DFT-r2SCAN run on Ag₃PdCu₂Sn₂ [Amm2, orthorhombic] finished: theoretical energy gap = 0.00 eV
LDA+SOC run on WMo2VC4 [Pmm2] finished: density of states within about 0.2 eV of the Fermi energy = 0.450 states/eV per atom
DFT-r2SCAN run on In₄AlPAs₄ [Imm2, orthorhombic], 1.5 GPa (remark: without LO-TO splitting) finished: highest phonon wavenumber at q = 0 (without LO–TO splitting) = 360 cm^-1
PET-OMAD-S (machine-learned potential) run on TaNb₃PN₃ [Cm, monoclinic] finished: isotropic aggregate V_S = 4.139 km s⁻¹, elastic Debye temperature θ_D = 599.2 K
PET-OMAD-S (machine-learned potential) run on YAgGa [P6₃/mmc, hexagonal] (remark: without LO-TO splitting) finished: highest phonon wavenumber at q = 0 (without LO–TO splitting) = 196 cm^-1
DFT-PBEsol run on CaZn3SeTeS2 [Pmm2] finished: theoretical minimum direct band gap = 1.044 eV
DFT-r2SCAN run on ordered Sr₀.₈Ca₀.₂Te [I4/mmm, tetragonal] finished: length of lattice vector a = 4.703 angstrom, c-axis length = 33.19 angstrom, theoretical density = 4.653 g cm⁻³, ⟨d_NN⟩ = 3.283 angstrom
r2SCAN+D3(BJ) run on TaSnSSe₃ [P3m1, trigonal], +3% shear deformation between [11-20] and [1-100] finished: ⟨d_NN⟩ = 2.593 angstrom, shortest bond length from Se to its first coordination sphere = 2.615 angstrom, longest Se–X distance (X = first-shell neighbor) = 2.675 angstrom
EAM (force field) run on Zr4NiCu [I422] (remark: without LO-TO splitting) finished: highest phonon wavenumber at q = 0 (without LO–TO splitting) = 263 cm^-1
DFT-PBEsol run on LiScPb2O6 [R3] (remark: doubtful) finished: static dielectric constant = 18.7
OFR2 run on NiAgAl₄ [P4/mmm, tetragonal] finished: theoretical energy gap = 0.00 eV
DFT-PBEsol run on K₂S₂O₅ [P2₁/m, monoclinic], biaxial ε_∥ = -1.5%, (001) plane finished: strain-induced change in total energy = 1.301 meV atom⁻¹, mean biaxial stress (tension positive) = -0.777 GPa
MACE-MPA-0 (machine-learned potential) run on Rb₂LiInBr₂Cl₄ [P-1, triclinic] finished: minimum optical phonon frequency ω_min at the Γ point (imaginary modes negative) = 17.33 cm^-1
PET-OMat-S (machine-learned potential) run on Mo₂Ru₃RhSi₂ [I4mm, tetragonal] finished: enthalpy of formation = -0.40 eV/atom
DFT-PBEsol run on Y₆Si₃Te₂S [C2/m, monoclinic] finished: polycrystalline longitudinal elastic wave velocity v_l = 5.065 km s⁻¹, isotropic aggregate V_S = 2.848 km s⁻¹, elastic Debye temperature θ_D = 323.9 K
DSH run on BaZrAsPO8 [Cm], -1.6% biaxial strain in the (001) plane finished: theoretical energy gap = 8.29 eV